First-principles data

Formula, Symmetry, Case, Functional, Calculated band gap [eV], measured
AgAl3Bi2Se2, "P-4m2, tetragonal", -, DFT-HSE06, 0.4, -
ordered K2CuP0.5Sb0.5, "Amm2, orthorhombic", -, GW (G0W0@r2SCAN), 1.9, -
ordered IrPdSb0.5As0.5, "P4mm, tetragonal", -, DFT-HSE06, 0.0, -
Ag2MnWO6, "R3, rhombohedral", -, LAK, 1.6, -
ordered Ga0.6In0.4, "R-3m, rhombohedral", -, DFT-PBEsol, 0.0, -
C7H5As, "Pc, monoclinic", -, HSE06+D3, 3.3, -
NaInO2, "R-3m, rhombohedral", "ε_[1-100] = -0.8%, uniaxial", DFT-HSE06, 3.6, unstrained NaInO2 (R-3m): band gap 3.9 eV (powder)
BeHgZnCdS4, "Cm, monoclinic", -, DD-RSH-CAM, 2.6, -